Calculated properties

Si(001)-(2×1) with SB steps having rebonded edges and H passivation away from the reaction site, reaction SnH4(g) → SnH3* + H* (dissociative adsorption) at the two atoms of the upper terrace's last dimer (bare Si and bare Si), 4.73 nm² cell by HSE06-D3(BJ)//r²SCAN+rVV10 with a ωB97M-V cluster correction (remark: not checked against measurements) -> E_ads before reaction (negative = bound) -0.45 eV, E_rxn (product vs. separated reactants) -2.69 eV
a-InGaZnO₄ dosed with 7.7 HF per nm², starting from the bare surface, recoil ejection of InF from the surface, kick along the outward normal to the group InF as a whole, which has 3 In-O and 2 In-F bonds to the surface and whose In lies 1.80 Å below the highest atom, 1.16 nm² cell at 0 K, one trajectory after a recoil of 8.361 eV, the departing fragment being the kicked atoms with any ligands that hung on them, less any that have broken away by r²SCAN molecular dynamics (remark: may be off, as the trajectory didn't conserve energy well; a learned potential made the glass) -> F_restore on the departing fragment, t = 14.8 fs 3.61 eV/Å, F_restore on the departing fragment, t = 32.8 fs 4.82 eV/Å, F_restore on the departing fragment, t = 53.8 fs 4.53 eV/Å, F_restore on the departing fragment, t = 83.8 fs 1.20 eV/Å, F_restore on the departing fragment, t = 122.8 fs 2.17 eV/Å, F_restore on the departing fragment, t = 181.3 fs 0.75 eV/Å
4H-SiC, nearest-neighbor As(Si)–V(Si) pair, on the hexagonal site of Si and the quasi-cubic site of Si, net spin 2 μB at charge +1 and 3 μB at charge 0, in a metastable form at charge +1 by r²SCAN (remark: the same atoms are lower as another defect; may be a broken-symmetry spin state; the spin is unsure; such barriers missed their lab check, and real ones can be far lower) -> classical hole capture barrier at charge 0 from the configuration coordinate diagram 0.02 eV, Marcus barrier height for hole trapping at the defect with charge 0 0.02 eV
HN(CH₃)₂* → N(CH₃)₂* + H* on the Al-terminated NiAl(100) surface by rev-vdW-DF2 (remark: this method missed its lab check) -> activation energy (E_a) relative to the adsorbed reactant state 0.74 eV, transition-state energy relative to the gas-phase reactant -0.67 eV
adsorbed Co monomer on a pseudomorphic Ta double layer on Mo(110) by r²SCAN+rVV10 (remark: functionals disagree on its spin; the added element's arrangement is assumed) -> closest Ta separation at the diffusion saddle point (lowest-barrier hop) 2.45 angstrom, adatom z coordinate at the saddle point of the easiest hop, with the clean surface's topmost atom at z = 0 1.95 angstrom, q_Bader(TS), lowest-barrier hop -0.33 e, abs(μ_spin) on the adatom (Hirshfeld, easiest-hop saddle) 1.92 μB
beta-Ga₂O₃ (C2/m), nearest-neighbor Zr(Ga)–Hᵢ pair, charge 0, on the Ga site with 6 O at 1.94 to 2.07 Å by r²SCAN (remark: such values missed their lab check) -> O 1s binding-energy shift from the defect-free crystal in the initial-state approximation (average of 2 atoms 3.5 Å from the defect center) -0.02 eV, O 1s binding-energy shift from the defect-free crystal in the initial-state approximation (average of 2 atoms 5.4 Å from the defect center) 0.14 eV
2L WS₂ (R-type, AbA BcB → AbA CaC sliding), under a vertical pressure of 8 GPa, sites lettered from the bottom, anions in capitals by rev-vdW-DF2 (remark: not checked against measurements; this method probably binds layers somewhat too strongly) -> barrier height along the sliding path 59.29 meV per unit cell, interlayer slip barrier per unit interface area 6.812 meV/Å²
ZnTe (F-43m), interstitial H, charge -1 by r²SCAN (remark: rough, as an atom is too loosely held to be harmonic) -> force constant k of the H–Zn stretch (2 nearest Zn atoms) 3.8 eV/Å², radial force constant per pair for the 3rd to 4th shortest H–Zn distances -0.1 eV/Å², force constant k of the H–Te stretch (4 nearest Te atoms) 1.0 eV/Å², k_stretch(H–Te) for the 5th nearest Te 0.3 eV/Å², k_stretch(H–Te) for the 6th nearest Te 1.3 eV/Å²
In dangling bond (backed by two As and two O) near the Al₂O₃/In-terminated InAs(001) interface, 1.0 Å into the InAs from interface 1, the upper cation-terminated (001) face of InAs against Al2O3, total charge 0, reaction: In• + NH3 → In-NH2 + H by LC-ωPBE + transition-state theory with a kT/h prefactor (remark: one path at one site in one model; the released atom ends up bonded, not free; an end point may not be fully relaxed; may include a change elsewhere in the stack; not checked against measurements) -> log10 k_r (s⁻¹, ZPE-corrected, T = 125 °C) -3.2, log10 k_r (s⁻¹, ZPE-corrected, T = 400 °C) 3.6
hydroxylated α-Al₂O₃(0001) with 15.3 bridging OH/nm², reaction (O)2AlEt* + H2O → (O)2Al(OH)* + C2H6 (co-reactant's ligand exchange; following O-H* + AlEt3 → O-AlEt2* + C2H6 and then O-H* + O-AlEt2* → (O)2AlEt* + C2H6; the grafted Al is bonded to two O and one OH of the surface), 1.37 nm² cell by transition-state theory on r²SCAN+rVV10 (remark: this method missed its lab check on barriers) -> log10 of the rate constant in s⁻¹ from the adsorbed state at 300 °C 4.7, log10 of the rate constant in s⁻¹ from the adsorbed state at 400 °C 5.9
ZnO, nearest-neighbor Ag(Zn)–Al(Zn) pair, charge +1, spin 1/2, about C1 symmetry, nucleus: Zn with 4 O at 1.96 to 1.98 Å, 3.15 Å from the atom with the most spin by DD-PBE0 on HSE06 geometries (remark: the isotropic part lacks core polarization) -> ⁶⁷Zn Fermi contact parameter a -6.31 MHz, ⁶⁷Zn anisotropic hyperfine constant b (A∥ = a + 2b) -1.22 MHz
TiO₂-terminated (001) surface of tetragonal SrTiO₃, bare before adsorbing 2.5 HF per nm², 1.21 nm² cell by r²SCAN+rVV10 (remark: a rebuilt layer, which a real surface needn't reach; from a provisional projection) -> ICOHP before modification, averaged over the intact back bonds between Ti and lifted surface O bound to 1 added H -4.58 eV, ICOHP on the modified surface averaged over the intact backbonds to Ti neighbors of a raised surface O bearing 1 added H -6.34 eV
non-crystalline Al₂O₃ layer over a non-crystalline InGaZn₄O₇ underlayer, Zn atom (bonded to 3 O at 1.97 to 2.07 Å and 1 N at 2.00 Å; bonded to the added N; 3.1 Å into the amorphous InGaZn4O7 from the interface) at an O vacancy with added N (charge +4; spin moment 1 μB; 1.7 Å into the amorphous InGaZn4O7 from the interface) in a stack by HSE06 (remark: one small model of the interface; includes a wider rearrangement of the stack; atoms move off their sites) -> Zn IAO charge (ground state) 1.50 e
gaseous Cu(acac)(PMe3), name: (acetylacetonato)(trimethylphosphine)copper by binary-encounter-Bethe (BEB) theory on G0W0 levels//ωB97X-D3(BJ) (remark: not checked against measurements) -> total ionization cross section at an incident electron energy of 50 eV 31.4 Å², total ionization cross section at an incident electron energy of 70 eV 33.7 Å², total ionization cross section at an incident electron energy of 100 eV 33.4 Å², total ionization cross section at an incident electron energy of 200 eV 27.7 Å², total ionization cross section at an incident electron energy of 500 eV 17.1 Å², total ionization cross section at an incident electron energy of 1000 eV 10.6 Å²
clean anatase TiO₂(101) surface, ordered monolayer of the carboxylic acid C12H22O2 (R-COOH → RCOO* + H*, R = undec-10-enyl, H* on a surface anion), 5.17 molecules per nm², 2 per cell by optB88-vdW on rev-vdW-DF2 geometries (remark: not checked against measurements) -> grafting energy per molecule from the vapour onto the ungrafted surface (favourable when negative) -2.44 eV
HfO₂ (Pca2₁), nearest-neighbor C(O)–Zr(Hf) pair, charge +1, at a 4-fold site of O, C1 symmetry by RPBE at r²SCAN's lattice -> carbon–oxygen bond distance in the defect center 1.452 angstrom
reaction Cu(Me-amd)* → Cu(CH3NC(CH3)NCH2)* + H* on Al-terminated θ-CuAl2(001) precovered with 6.2 C2H5 per nm², 1.46 nm² cell, Me-amd: N,N'-dimethylacetamidinate by rev-vdW-DF2 (remark: this method missed its lab check on clean surfaces' barriers; the surface itself rearranges; the layer rearranges into a higher form than its reference, and a lower one may exist; the layer has a lower arrangement that the search missed) -> activation energy (E_a) relative to the adsorbed reactant state 1.54 eV
W (Im3̄m), ordered Hf-for-W substitution (1 per 16 W sites), neutral W15Hf cell of symmetry Pm-3m, in tension along [100], other stresses relaxed by RPBE -> true stress at 1% elongation 3.70 GPa, true stress at 2.5% elongation 8.76 GPa, true stress at 5% elongation 15.7 GPa, true stress at 7.5% elongation 20.7 GPa, true stress at 10% elongation 24.1 GPa, true stress at 12.5% elongation 26.1 GPa
amorphous 2:3:1 indium-gallium-zinc oxide, Zn atom (neighbours O at 1.90, 1.92, 2.01 and 2.08 Å; nearest metal Ga at 3.01 Å; 2.35 Å from the defect) at an O vacancy (charge +2; the missing O was bonded to 2 In, 1 Ga and 1 Zn; nearest metals In at 2.3 Å, Zn at 2.3 Å, In at 2.9 Å, Ga at 2.9 Å and Ga at 3.4 Å) by LAK ΔSCF on r²SCAN geometries (remark: not checked against measurements; a learned potential made the glass; without the cell's charged background, about 0.2 eV higher per unit of positive charge) -> Zn 2p BE shift vs. mean Zn BE of the defect-free film -0.01 eV
Ge, nearest-neighbor C(Ge)–Oᵢ pair, at the measured lattice, charge 0, Cs symmetry by HSE06 -> mean O–Ge distance over 2 neighbors of the defect O atom in a 64-site cell with one k-point 1.757 angstrom, mean C–Ge distance over 4 neighbors of the defect C atom in a 64-site cell with one k-point 2.078 angstrom
second transition state in the aqueous cleavage of the In-O bond of In(OH)2(H2O)-OSi(OH)3 (a cluster model of a silicate of In) by H2O2 (keeping its O-O bond), 3 further explicit waters, etchant at 1 mol/L, a path on which the metal first binds the new group; at this point: 2 H transfers by ωB97M-V/SMD//B3LYP-D4 -> Wiberg bond order (WBO) of the indium–oxygen bond to the leaving group 0.40, intrinsic atomic orbital partial charge on the central indium atom 1.57 e, leaving O atom charge (IAO) -1.06 e
amorphous Ga-Zn oxide (Ga:Zn = 1:2), Ga atom (with a share of the trapped electrons; neighbours O at 1.90, 1.90, 2.08 and 2.12 Å; nearest metal Zn at 2.85 Å; 1.8 Å from the defect) at an O vacancy (charge 0; the missing O was bonded to 1 Ga and 3 Zn; nearest metals Zn at 1.6 Å, Zn at 1.7 Å, Ga at 1.8 Å, Zn at 2.3 Å and Zn at 3.5 Å) by r²SCAN (remark: not checked against measurements; a learned potential made the glass; with the core hole its sign may differ) -> Ga 1s binding energy shift without final-state effects, relative to the Ga average in the defect-free film 0.70 eV, initial-state ΔBE(Ga 1s) vs. the same atom without the defect 0.26 eV
α-cristobalite SiO₂(101) slab bearing 4.9 single silanols (≡Si-OH) per square nanometer of surface, band of the bend of CH bonded to two C and Hf (mixed with the C-C stretch of CH bonded to two C and Hf; the highest in wavenumber of 6 such; 4 modes per cell) at the reacting site after the step O-H* + HfCp2Me2 → O-Hf(C5H5)2Me* + CH4, 1.6 nm² cell by r²SCAN+rVV10 (remark: such values missed their lab check in r2SCAN+rVV10; the product may have lower forms) -> ω_harm (intensity-weighted mean) 1465 cm^-1, harmonic wavenumber with deuterium substituted for hydrogen 1351 cm^-1
heavily doped AlAs (F-43m) with 1.56% substitution of As by S ([S] = 3.4×10²⁰ cm⁻³), periodic array of neutral dopants, at the undoped r2SCAN lattice, no spin-orbit coupling by LAK on r²SCAN geometries (remark: not checked against measurements) -> Fermi velocity relative to that of the undoped band, corrected for supercell zone folding 1, Fermi-surface spectral weight of the unfolded band 95 %, site-projected band weight on S (Fermi surface) 2.5 %, host band weight on the substitution site before doping (at the Fermi surface) 0.7 %